Calculated properties

According to r²SCAN with spin–orbit coupling, the titanium cobalt ruthenium silicide TiCoRuSi in F-43m, cubic has an orbital moments (spins along c, Ru) of 0.003 μB and an orbital moments (spins along a, Ru) of 0.003 μB.
According to r2SCAN, Rb2CdP2O7 in P21/c, monoclinic has a rms displacement along one axis at 298 K (Rb) of 0.145 Å, a rms displacement along one axis at 298 K (Cd) of 0.111 Å, a rms displacement along one axis at 298 K (P) of 0.105 Å and a rms displacement along one axis at 298 K (O) of 0.139 Å.
At the r²SCAN+rVV10 level, cubic Laves phase YRh2(100) deposited on cubic Cu3VS4(100) (remark: this method failed a lab check: work of separation) shows a work of separation of 1.86 J/m².
At the HSE06 level, the barium zinc platinum oxide Ba2ZnPtO6 in Fm-3m, cubic shows a sizes of the largest moments within atomic spheres (Pt) of 0.72 μB and a sizes of the largest moments within atomic spheres (O) of 0.19 μB.
According to r2SCAN, PdCu2AgAu in C2/m has a field gradient Vzz (Au) of 5.15 ×10²¹ V/m², a field gradient's asymmetry (Au) of 0.58, a quadrupole coupling size (Au) of 68.1 MHz and a highest NQR line (Au) of 35.9 MHz.
According to r²SCAN+rVV10, K2TaI2Br4 in P-1 has a Curie Weiss temperature of 3.0 K.
According to r2SCAN, Mg4RhPtSn2 in P-6m2 has a field gradient Vzz (Pt) of 3.14 ×10²¹ V/m² and a field gradient's asymmetry (Pt) of 0.00.
At the r²SCAN shifted to the HSE06 gap level, the cadmium oxide Cd3O2 in Cc, monoclinic shows a direct absorption at 589 nm of 19 per μm.
At the r2SCAN level, ScAl3N4 in Cm (remark: signs depend on the cell's orientation) shows an electrons' part of the Pockels coefficient (r33) of -0.02 pm/V.
At the HSE06 level, substitutional yttrium on the tin site neighboring substitutional yttrium on the tin site (Y_{Sn}–Y_{Sn}) in alpha-SnO in P4/nmm, tetragonal shows a transition level below conduction band (+2/0) of 0.27 eV.
At the r2SCAN level, the Eu-Au-In compound EuAuIn4 in Cmcm, orthorhombic shows a quadrupole coupling size (Au) of 45.0 MHz and a highest NQR line (Au) of 22.6 MHz.
According to r2SCAN, the Fe-Co-Pd compound Fe3CoPd12 in P4/mmm, tetragonal has a nearest neighbours (Pd–Pd) of 2.72 Å.